According to r2SCAN+rVV10, the 180° DW on (11$\bar{2}$0) in wurtzite-type Al$_{0.833}$B$_{0.167}$N (armchair domain wall, single random-alloy snapshot (240 sites)) has a mean Al bond length inside a domain of 1.879 Å, a mean B bond length inside a domain of 1.644 Å, an Al mean bond length (domain wall) of 1.872 Å and a B mean bond length (domain wall) of 1.613 Å. According to r2SCAN+rVV10, the 180° DW on (10$\bar{1}$0) in wurtzite-type Al$_{0.833}$Yb$_{0.167}$N (zigzag-type IDB*, one random solid-solution snapshot, N = 216 sites) has a mean Al bond length inside a domain of 1.909 Å, a mean Yb bond length inside a domain of 2.171 Å, an Al mean bond length (domain wall) of 1.902 Å and an Yb mean bond length (domain wall) of 2.223 Å. At the r2SCAN+rVV10 level, rutile TiO$_2$ with 2 Al_Ti and 1 V_O per 16-f.u. cell ((101) epilayer, +2% biaxial strain, most stable atomic arrangement identified, sp. gr. P1) (remark: not checked against measurements; the rutile cell can't hold a distortion that may lower it; for one orientation of the dopants) shows an average bond length at the Al sites of 1.914 Å, a d$_{min}$ of Al bonds of 1.857 Å, an ECN of Al of 5.9, a largest deviation of Al from its ideal lattice site of 0.08 Å, an average bond length at the Ti sites of 1.941 Å and a d$_{min}$ of Ti bonds of 1.740 Å. At the r2SCAN+rVV10 level, rutile TiO2 with 2 Al for Ti and 1 O vacancy in 16 formula units (lowest arrangement found, (110) film strained 50% of the way to the lattice of MoO2, space group Cm) (remark: not checked against measurements; the rutile cell can't hold a distortion that may lower it; for one orientation of the dopants) shows an average bond length at the Al sites of 1.897 Å, a d$_{min}$ of Al bonds of 1.834 Å, an ECN of Al of 5.8, a largest deviation of Al from its ideal lattice site of 0.08 Å, an average bond length at the Ti sites of 1.932 Å and a d$_{min}$ of Ti bonds of 1.737 Å. According to r2SCAN+rVV10, rutile TiO$_2$ with 2 Al_Ti and 1 V_O per 8-f.u. cell (coherent (001) epitaxy on RuO$_2$, most stable of the configurations tested, Cm) (remark: not checked against measurements) has an average bond length at the Al sites of 1.863 Å, a d$_{min}$ of Al bonds of 1.781 Å, an ECN of Al of 5.5, a largest deviation of Al from its ideal lattice site of 0.28 Å, an average bond length at the Ti sites of 1.921 Å and a d$_{min}$ of Ti bonds of 1.756 Å. According to r2SCAN+rVV10, brookite-type TiO$_2$ with 2 Al on the Ti sublattice and 1 vacancy on the O sublattice per 8 formula units (relaxed to zero stress, lowest-energy configuration sampled, SG P1) (remark: not checked against measurements; a lower form of the brookite cell exists; the brookite cell's phonons weren't tested) has an average bond length at the Al sites of 1.871 Å, an ECN of Al of 5.5, an average bond length at the Ti sites of 1.911 Å and an ECN of Ti of 5.1. At the r2SCAN+rVV10 level, the 180° DW on (10$\bar{1}$0) in wurtzite-type Al$_{0.926}$Sc$_{0.037}$B$_{0.037}$N (zigzag-type IDB*, one random solid-solution snapshot, N = 216 sites) shows a mean Al bond length inside a domain of 1.890 Å, a mean Sc bond length inside a domain of 2.045 Å, a mean B bond length inside a domain of 1.673 Å, an Al mean bond length (domain wall) of 1.884 Å, a Sc mean bond length (domain wall) of 2.049 Å and a B mean bond length (domain wall) of 1.666 Å. According to r2SCAN+rVV10, the 180° DW on (10$\bar{1}$0) in wurtzite-type Al$_{0.917}$Sc$_{0.083}$N (zigzag-type IDB*, one random solid-solution snapshot, N = 216 sites) has a mean Al bond length inside a domain of 1.895 Å, a mean Sc bond length inside a domain of 2.054 Å, an Al mean bond length (domain wall) of 1.889 Å and a Sc mean bond length (domain wall) of 2.058 Å.